Task: estimate the r²SCAN result for MnFe3 (#221).
Answer: atomic volume 11.8 A^3/atom